GFN1-xTB (tight binding) predicts that ordered Sn0.5Ge1.5C3 (Imm2, No. 44) has a density of states within about 0.2 eV of the Fermi energy of 0.145 states/eV per atom.